We ran r2SCAN with spin-orbit coupling on BiCuHgS3 (Pc, No. 7) and found that its Rashba coefficient of the conduction edge in r2SCAN is 1.28 eV Å, its Rashba coefficient of the valence edge in r2SCAN is 0.19 eV Å and its valley splitting of the valence edge in r2SCAN is 0.000 meV.